Calculated properties

According to HISS, orthorhombic In₄AlPSb₄(100) surface (space group Imm2, no. 44) (8.9 Å thin film) (remark: doubtful: this k-mesh is coarse for a metal) has a valence band maximum below the vacuum level of 5.31 eV.
At the r²SCAN level, tetragonal HfGeO₄(100) surface (space group P4̄2₁m, no. 113) (11.6 Å thin film) shows a valence band maximum below the vacuum level of 7.76 eV.
According to HISS+SOC, monoclinic Ag₂CdSiS₃Se(010) surface (space group Cm, no. 8) (3.9 Å thin film) has a valence band maximum below the vacuum level of 6.47 eV.
According to r2SCAN+D3(BJ)-ATM, the (001) surface of MgSi2O5 (space group Cmcm) (14.4 Å film) has a valence band maximum below the vacuum level of 7.60 eV.
According to r²SCAN, a thin (001)-oriented layer of Ni₂PtF₈ (around 8 Å in thickness, indices relative to the ordered structure's axes, outermost F exchanged for Cl) has a valence band maximum below the vacuum level of 7.36 eV.
According to SOGGA, a sheet of InPbClI2 (space group Cmcm) (1 layer) has a valence band maximum below the vacuum level of 5.41 eV.
According to r²SCAN, hexagonal Zn₃SeTe₂(101̄0) surface (space group P6₃mc, no. 186) (3.6 Å thin film) has a valence band maximum below the vacuum level of 5.56 eV.
At the r2SCAN+rVV10 level, a free-standing 2D crystal of monoclinic InTaOBr₄ (space group C2, no. 5) (1L) shows a valence band maximum below the vacuum level of 6.36 eV.
At the LDA level, monoclinic Sc₄GeTe₄(110) surface (space group C2/m, no. 12) (11.3 Å thin film) shows a valence band maximum below the vacuum level of 4.68 eV.
At the HSEsol level, the (001) surface of AgNO3 (space group P21212) (5.1 Å film) shows a valence band maximum below the vacuum level of 8.03 eV.
According to SCAN, cubic TlCl(001) surface (space group Fm3̄m, no. 225) (12.7 Å thin film) has a valence band maximum below the vacuum level of 5.89 eV.
According to GGA-PBEsol, a thin (010)-oriented layer of Cd₂HgTe₃ (~14 Å slab cut parallel to {110} of the cubic parent structure, with S occupying the outermost Te sites) has a valence band maximum below the vacuum level of 5.24 eV.
According to GGA-PBEsol, the (110) surface of PbZrF6 (space group Cmme) (12.5 Å film) has a valence band maximum below the vacuum level of 8.45 eV.
At the GGA-PBEsol level, tetragonal Al₂SiS(110) surface (space group I4̄2d, no. 122) (11.7 Å thin film) shows a valence band maximum below the vacuum level of 5.16 eV.
According to vdW-DF3-opt1, tetragonal Ca₃Al₂O₆(101) surface (space group I4/mmm, no. 139) (7.2 Å thin film) has a valence band maximum below the vacuum level of 5.31 eV.
According to HSE, a Sb(Se) center in a sheet of BiSeBr (site fraction 1/12) (remark: doubtful) has a valence band maximum below the vacuum level of 6.30 eV.